DFT results

compound	system	functional	remark	calculated mean position of the majority-spin Ge s level in the band gap with respect to the valence band top [eV]	calculated majority-spin Ge s gap-level bottom above the VBM [eV]	calculated top of the majority-spin-channel Ge s defect band in the gap, referenced to the VBM [eV]	occupation of the majority-spin Ge s level in the band gap [%]	Ge projection of the majority-spin Ge s-like in-gap band [%]
F-43m AlAs containing 3.4×10²⁰ cm⁻³ of Ge_Al defects (1.56% of Al sites)	periodic neutral impurities, r2SCAN lattice of the undoped host, spin-orbit coupling neglected	TASK on r²SCAN geometries	not checked against measurements	1.99	1.74	2.06	98	31